First-principles data

formula & system & theory & remark & result \\
\hline
amorphous phase of In-Ga-Zn-O with 4:1:1 cation stoichiometry & O atom (bonded to 2 In and 1 Ga at 1.85 to 2.19 Å), defect-free quenched configuration #6 & HSE06 on r2SCAN geometries & such values missed their lab check; a learned potential made the glass & ¹⁷O quadrupole coupling constant (C_Q) 3.87 MHz \\
amorphous In-Ga-O with In:Ga = 1:2 & O atom (bonded to 4 Ga at 1.87 to 2.22 Å), defect-free quenched configuration #7 & HSE06 on r2SCAN geometries & such values missed their lab check; a learned potential made the glass & ¹⁷O quadrupole coupling constant (C_Q) 2.73 MHz \\
amorphous In-Ga-Zn oxide (In:Ga:Zn = 1:4:1) & O atom (bonded to 2 In and 2 Ga; 3.77 Å from the defect) at interstitial H (charge +1; as a hydroxyl; nearest metals Zn at 2.4 Å, Ga at 2.6 Å, In at 2.7 Å, Ga at 2.9 Å and Ga at 3.3 Å) & r²SCAN & such values missed their lab check; a learned potential made the glass & ¹⁷O quadrupole coupling constant (C_Q) -1.54 MHz; EFG tensor asymmetry 0.11 \\
amorphous In-Zn-O with In:Zn = 1:2 & O atom (bonded to 1 In and 3 Zn; 2.85 Å from the defect) at interstitial H (charge +1; as a hydroxyl; nearest metals Zn at 2.4 Å, Zn at 2.4 Å, Zn at 2.5 Å, Zn at 2.6 Å and In at 2.8 Å) & LAK on r2SCAN geometries & such values missed their lab check; a learned potential made the glass & ¹⁷O quadrupole coupling constant (C_Q) 1.32 MHz \\
amorphous In-Ga-Zn oxide (In:Ga:Zn = 2:1:3) & O atom (bonded to 3 In; to 3 In and 1 Zn without the defect; 2.93 Å from the defect) at an O vacancy with one H 3.7 Å away (charge +1; as H on metal; the missing O was bonded to 3 In and 2 Zn; the metals nearest to the vacant site are Zn at 2.2 Å, In at 2.2 Å, In at 2.3 Å, In at 2.5 Å and Zn at 2.5 Å) & LAK on r2SCAN geometries & such values missed their lab check; a learned potential made the glass & ¹⁷O quadrupole coupling constant (C_Q) 4.66 MHz \\
amorphous phase of In-Ga-Zn-O with 2:3:1 cation stoichiometry & O atom (bonded to 1 In, 1 Ga and 1 Zn; 3.14 Å from the defect) at interstitial H (charge -1; as H on metal; nearest metals Ga at 1.5 Å, Ga at 2.4 Å, Ga at 2.8 Å, Ga at 3.1 Å and Ga at 3.3 Å) & HSE06 on r2SCAN geometries & such values missed their lab check; a learned potential made the glass; usually not the lowest form at this charge; includes a lasting rearrangement of the glass; the sign means little, as η is near 1 & ¹⁷O quadrupole coupling constant (C_Q) 3.49 MHz \\
amorphous Ga$_2$O$_3$ & O atom (bonded to 3 Ga; 2.96 Å from the defect) at an O vacancy holding one H (charge -1; as H on metal; the missing O was bonded to 3 Ga; nearest metals Ga at 1.5 Å, Ga at 1.7 Å, Ga at 2.0 Å, Ga at 3.1 Å and Ga at 3.3 Å) & LAK on r2SCAN geometries & such values missed their lab check; a learned potential made the glass; metals trap two of the electrons & ¹⁷O quadrupole coupling constant (C_Q) 3.60 MHz \\
amorphous Ga-Zn-O with Ga:Zn = 2:1 & O atom (bonded to 2 Ga and 2 Zn; 3.07 Å from the defect) at interstitial H (charge -1; as H on metal; nearest metals Ga at 1.6 Å, Zn at 2.5 Å, Zn at 3.0 Å, Zn at 3.1 Å and Zn at 3.2 Å) & HSE06 on r2SCAN geometries & such values missed their lab check; a learned potential made the glass; usually not the lowest form at this charge & ¹⁷O quadrupole coupling constant (C_Q) 4.10 MHz \\
amorphous phase of In-Ga-Zn-O with 2:1:2 cation stoichiometry & O atom (bonded to 2 In and 1 Ga; 3.25 Å from the defect) at an O vacancy with one H 3.5 Å away (charge -1; as H on metal; the missing O was bonded to 1 In, 1 Ga and 1 Zn; the metals nearest to the vacant site are Zn at 1.7 Å, In at 1.9 Å, In at 2.4 Å, Zn at 3.3 Å and In at 3.4 Å) & HSE06 on r2SCAN geometries & such values missed their lab check; a learned potential made the glass; it may ionize in a larger cell; metals trap two of the electrons, and in HSE06 such forms are almost never as stable as charge +1 & ¹⁷O quadrupole coupling constant (C_Q) 5.07 MHz \\
amorphous Ga-Zn-O with Ga:Zn = 1:2 & O atom (bonded to 2 Ga and 1 Zn; 3.54 Å from the defect) at an O vacancy (charge +2; the missing O was bonded to 4 Zn; nearest metals Zn at 1.9 Å, Zn at 2.1 Å, Zn at 2.4 Å, Zn at 3.0 Å and Zn at 3.3 Å) & LAK on r2SCAN geometries & such values missed their lab check; a learned potential made the glass & ¹⁷O quadrupole coupling constant (C_Q) 3.96 MHz \\
amorphous In-Zn-O with In:Zn = 5:1 & O atom (bonded to 3 In and 1 Zn; 3.12 Å from the defect) at interstitial H (charge -1; as H on metal; nearest metals Zn at 1.8 Å, In at 2.0 Å, In at 3.3 Å, In at 3.3 Å and In at 3.4 Å) & r²SCAN & such values missed their lab check; a learned potential made the glass; usually not the lowest form at this charge & ¹⁷O quadrupole coupling constant (C_Q) -1.89 MHz; EFG tensor asymmetry 0.45 \\
amorphous In$_2$O$_3$ & O atom (bonded to 4 In at 2.17 to 2.19 Å), defect-free quenched configuration #7 & r²SCAN & such values missed their lab check; a learned potential made the glass; the sign means little, as η is near 1 & ¹⁷O quadrupole coupling constant (C_Q) 1.10 MHz; EFG tensor asymmetry 0.94 \\
amorphous phase of In-Ga-Zn-O with 10:1:1 cation stoichiometry & O atom (bonded to 3 In; 1.92 Å from the defect) at two interstitial H from a split H2 (charge 0; as one H on metal and a hydroxyl; the metals nearest to either H are In at 1.9 Å, In at 2.0 Å, In at 2.5 Å, In at 2.6 Å and In at 2.7 Å) & HSE06 on r2SCAN geometries & such values missed their lab check; a learned potential made the glass; the sign means little, as η is near 1 & ¹⁷O quadrupole coupling constant (C_Q) -4.23 MHz \\
amorphous Ga-Zn-O with Ga:Zn = 1:1 & O atom (bonded to 1 Ga and 2 Zn; 3.38 Å from the defect) at interstitial H (charge -1; as a hydroxyl; nearest metals Zn at 2.2 Å, Zn at 2.4 Å, Ga at 2.5 Å, Ga at 3.0 Å and Ga at 3.0 Å) & HSE06 on r2SCAN geometries & such values missed their lab check; a learned potential made the glass; metals trap two of the electrons; includes a lasting rearrangement of the glass & ¹⁷O quadrupole coupling constant (C_Q) 5.16 MHz \\
amorphous In-Zn-O with In:Zn = 1:5 & O atom (bonded to 1 In and 3 Zn; 2.97 Å from the defect) at an O vacancy holding two H (charge +2; as one H on metal and a hydroxyl; the missing O was bonded to 4 Zn; nearest metals Zn at 1.9 Å, Zn at 2.0 Å, Zn at 2.2 Å, Zn at 2.4 Å and Zn at 2.7 Å) & r²SCAN & such values missed their lab check; a learned potential made the glass; the sign means little, as η is near 1 & ¹⁷O quadrupole coupling constant (C_Q) 2.29 MHz; EFG tensor asymmetry 0.97 \\
amorphous In-Ga oxide (In:Ga = 2:1) & O atom (bonded to 3 In and 1 Ga; 3.73 Å from the defect) at an O vacancy (charge +2; the missing O was bonded to 1 In and 2 Ga; nearest metals Ga at 2.1 Å, In at 2.2 Å, Ga at 2.6 Å, Ga at 2.8 Å and In at 3.6 Å) & LAK on r2SCAN geometries & such values missed their lab check; a learned potential made the glass; includes a lasting rearrangement of the glass & ¹⁷O quadrupole coupling constant (C_Q) 2.04 MHz \\
amorphous In-Ga-O with In:Ga = 1:1 & O atom (bonded to 3 In and 1 Ga; 2.42 Å from the defect) at interstitial H (charge -1; as H on metal; nearest metals Ga at 1.6 Å, In at 2.0 Å, Ga at 2.7 Å, In at 2.7 Å and Ga at 3.3 Å) & r²SCAN & such values missed their lab check; a learned potential made the glass; usually not the lowest form at this charge & ¹⁷O quadrupole coupling constant (C_Q) 1.47 MHz; EFG tensor asymmetry 0.16 \\
amorphous phase of In-Ga-Zn-O with 5:1:6 cation stoichiometry & O atom (bonded to 4 Zn; 3.42 Å from the defect) at interstitial H (charge -1; as a hydroxyl; nearest metals Zn at 2.6 Å, In at 2.7 Å, Ga at 2.8 Å, Zn at 2.8 Å and In at 2.8 Å) & HSE06 on r2SCAN geometries & such values missed their lab check; a learned potential made the glass; it may ionize in a larger cell; metals trap two of the electrons, and in HSE06 such forms are almost never as stable as charge +1 & ¹⁷O quadrupole coupling constant (C_Q) -2.01 MHz \\
amorphous In-Ga-Zn oxide (In:Ga:Zn = 3:2:1) & O atom (bonded to 1 In, 1 Ga and 1 Zn at 1.87 to 2.09 Å), defect-free, quenched sample 6 & HSE06 on r2SCAN geometries & such values missed their lab check; a learned potential made the glass & ¹⁷O quadrupole coupling constant (C_Q) 6.32 MHz \\
amorphous In-Ga oxide (In:Ga = 3:1) & O atom (bonded to 3 In and 1 Ga at 1.82 to 2.35 Å), defect-free, quenched sample 5 & r²SCAN & such values missed their lab check; a learned potential made the glass & ¹⁷O quadrupole coupling constant (C_Q) -2.93 MHz; EFG tensor asymmetry 0.69 \\
amorphous In-Ga-O with In:Ga = 1:5 & O atom (bonded to 3 Ga at 1.81 to 1.95 Å), defect-free quenched configuration #4 & HSE06 on r2SCAN geometries & such values missed their lab check; a learned potential made the glass & ¹⁷O quadrupole coupling constant (C_Q) 4.84 MHz \\
amorphous phase of In-Ga-Zn-O with 3:1:1 cation stoichiometry & O atom (bonded to 1 In and 2 Ga; 2.47 Å from the defect) at an O vacancy holding one H (charge -1; as H on metal; the missing O was bonded to 2 In and 1 Ga; nearest metals In at 2.0 Å, Ga at 2.2 Å, In at 2.3 Å, In at 3.4 Å and Ga at 3.6 Å) & LAK on r2SCAN geometries & such values missed their lab check; a learned potential made the glass; metals trap two of the electrons, and in HSE06 such forms are almost never as stable as charge +1 & ¹⁷O quadrupole coupling constant (C_Q) 3.77 MHz \\
amorphous Ga-Zn-O with Ga:Zn = 5:1 & O atom (bonded to 2 Ga and 1 Zn; 3.14 Å from the defect) at interstitial H (charge -1; as H on metal; nearest metals Ga at 1.6 Å, Ga at 1.7 Å, Ga at 2.8 Å, Ga at 3.0 Å and Ga at 3.1 Å) & HSE06 on r2SCAN geometries & such values missed their lab check; a learned potential made the glass; usually not the lowest form at this charge & ¹⁷O quadrupole coupling constant (C_Q) 6.34 MHz \\
amorphous phase of In-Ga-Zn-O with 5:1:3 cation stoichiometry & O atom (bonded to 2 In and 1 Ga; 3.09 Å from the defect) at an O vacancy (charge 0; the missing O was bonded to 2 In and 2 Zn; nearest metals Zn at 1.6 Å, Zn at 1.7 Å, In at 2.0 Å, In at 2.3 Å and Ga at 3.3 Å) & HSE06 on r2SCAN geometries & such values missed their lab check; a learned potential made the glass; the structure isn't a minimum in HSE06 & ¹⁷O quadrupole coupling constant (C_Q) 2.88 MHz \\